[DFT-r2SCAN] zinc-blende GaP (F-43m), cadmium–hydrogen defect pair (Cd(Ga)–H(i)), charge 0, atom: P with 3 Ga at 2.33 to 2.34 Å and 1 Cd at 2.44 Å, 2.4 Å from the defect: ground-state Bader charge of P = -0.81 e, Bader charge difference Δq of P (defective minus pristine crystal) = -0.01 e